Computed values

| compound | symmetry | system | functional | remark | result |
|---|---|---|---|---|---|
| WSi2 | I4/mmm | off-center Cl on W's site | RPBE | not checked against measurements | formation energy above that of the most favorable Cl site, at the W-rich extreme where the formation energy of a native defect falls to zero 5.30 eV; formation energy above that of the most favorable Cl site, at the Si-rich extreme where the formation energy of a native defect falls to zero 0.00 eV; ΔEf relative to the most stable Cl site (midpoint chemical potentials) 1.66 eV |
| gas-phase reaction SbI3 + H2O → SbI2(OH) + HI | - | - | PBE0-D3(BJ) | - | magnitude of the imaginary vibrational frequency at the first-order saddle point 431 cm⁻¹; O-H distance of the breaking bond at the TS 1.409 Å; Sb-I distance of the breaking bond at the TS 3.521 Å; transition-state I-H bond length (bond being formed) 1.760 Å; transition-state Sb-O bond length (bond being formed) 2.026 Å |
| gas-phase ligand exchange between SiCl4 and BH3 to form SiHCl3 and BH2Cl | - | - | CCSD(T)//ωB97X-D3(BJ) | not checked against measurements | ΔH_rxn at 298 K -12.8 kJ/mol |
| isolated system of one neutral beryllium atom and one neutral titanium atom | - | lowest state identified, atoms colliding head-on, vs. initial relative kinetic energy | scalar-relativistic Hartree-Fock | not checked against measurements | minimum internuclear distance at a collision energy of 1000 eV 0.284 Å; minimum internuclear distance at a collision energy of 3000 eV 0.163 Å |